First-principles data

r2SCAN gives step-free, uncovered NiAl(110) surface (CsCl prototype) (93 Å² surface cell) (remark: not checked against measurements) a fraction of reflected electrons that keep their in-plane wavevector of 1 and a fraction of electrons reflected into another band of 0.05. r2SCAN gives hcp Ru(0001) with a flat, clean surface (101 Å² surface cell) (remark: not checked against measurements) a fraction of reflected electrons that keep their in-plane wavevector of 1 and a fraction of electrons reflected into another band of 0.13.